Computed values

SnPbCd₂Zn₄Te₈ [Pm, No. 6], biaxial ε∥ = -2.4%, (010) plane by r2SCAN => longest Te–neighbour distance in the first coordination sphere 3.014 Å, strain perpendicular to the (010) plane 1.939 %
In₂SbAsSeTe₅ [Pm, No. 6], biaxial ε∥ = -2%, (001) plane by PBE+D3(BJ) => longest Te–neighbour distance in the first coordination sphere 3.090 Å, strain perpendicular to the (001) plane 2.488 %
Ge2Sb2Te5 [Cm], -1.2% uniaxial strain along [001] by PBEsol => longest Te–neighbour distance in the first coordination sphere 3.187 Å, strain averaged over the two transverse directions 0.174 %
In2TeS [Ima2] by PBEsol => longest Te–neighbour distance in the first coordination sphere 2.820 Å
WMoTe4 [Pm], +2% biaxial strain in the (001) plane by PBE+D3(BJ) => longest Te–neighbour distance in the first coordination sphere 2.849 Å, strain perpendicular to the (001) plane -1.883 %
PdTeSe [P2₁/c, No. 14], +1.6% axial strain in the [001] direction by PBE => longest Te–neighbour distance in the first coordination sphere 2.834 Å, strain averaged over the two transverse directions -0.839 %
ordered WS₁.₇₅Te₀.₂₅ [Cm, No. 8], +1.6% axial strain in the [100] direction by PBE+D3(BJ) => longest Te–neighbour distance in the first coordination sphere 2.719 Å, strain averaged over the two transverse directions -0.329 %
InGaTe2 [I222], -0.8% biaxial strain in the (001) plane by PBE => longest Te–neighbour distance in the first coordination sphere 2.847 Å, strain perpendicular to the (001) plane 0.733 %